At the mBJ level, ordered Na$_{0.5}$K$_{0.5}$NbO$_{3}$ (R3) shows a CBM effective mass of 0.86 m_0.